First-principles data

| Formula | Space group | System | Theory | Result |
|---|---|---|---|---|
| smirnite (Bi2O2(TeO3)) | - | (100) slab | r²SCAN+rVV10 | ionization potential 5.69 eV |
| Tl2B2Se7 | C2/c, No. 15 | - | r2SCAN | net magnetic moment 0.00 μB per atom |